When Hf3Ti2In (Cmmm) is calculated with HSE06 hybrid DFT, the DOS within ~0.2 eV of E_F is 0.822 states/eV per atom.
We ran DFT (PBEsol) on Mg2Sc6CO (No. 225) and found that its DOS within ~0.4 eV of E_F is 0.939 states/eV per atom.
When the V3Mo3Al (100) surface (No. 2) (t_film = 10.2 Å) is calculated with HSE12, the DOS within ~0.2 eV of E_F is 0.380 states/eV per atom.
When Hg substituting for In in Cu2InAlTe4 (I-4) (1 in 5) is calculated with r2SCAN meta-GGA (remark: doubtful), the substitution energy E_sub is 0.85 eV.
We ran DFT (PBEsol) on Sc8AgAu3Hg2Al2 (No. 8) and found that its atomic volume is 19.6 Å³ per atom.
When Mg5Pd4In4 (I4/m) is calculated with r2SCAN meta-GGA, the a-axis length is 12.19 Å, the lattice parameter c is 3.459 Å, the crystal density is 6.506 g/cc, the mean nearest-neighbour distance is 2.720 Å and the minimum interatomic distance is 2.709 Å.
We ran DFT-LDA on a neutral V_N center in Hf3N (No. 182) (24-atom supercell) and found that its DOS within ~0.4 eV of E_F is 0.672 states/eV per atom.
We ran DFT (PBEsol) on a neutral Ir vacancy (next to 8 Al, 2 Co and 4 Ir) in IrRhCoAl3 (Pmm2) (48-atom cell) (remark: doubtful: the result may have an error that comes from the set-up or the analysis) and found that its mean outward relaxation of the nearest neighbours around the defect is -0.056 Å.
When a Ni_Ge center in phenacite-type Ge3N4 (Ni doping level: 8.33%) is calculated with r2SCAN meta-GGA, the a-axis length is 8.060 Å, the lattice parameter c is 3.084 Å, the average of the 4 shortest interatomic distances from the doping site is 1.861 Å and the change in cell volume per atom is 0.656 %.
We ran r2SCAN meta-GGA on the SrSnS2 (100) surface (No. 31) (t_film = 4.1 Å) and found that its E_vac − E_CBM is 2.36 eV.
When the C11b Zr2Cu (110) surface (t_film = 9.0 Å) is calculated with r2SCAN meta-GGA, the work function φ is 3.82 eV.
We ran DFT (PBEsol) on BaFeN3 (No. 12) and found that its DOS within ~0.2 eV of E_F is 0.294 states/eV per atom, its spin polarization P close to the Fermi level is -43.52 %, its VRH shear modulus G is 12.29 GPa, its isotropic Young's modulus in the Voigt–Reuss–Hill (VRH) scheme is 34.09 GPa, its largest local magnetic moment (spin contribution) is 0.213 μB and its Hill-averaged Poisson ratio is 0.386.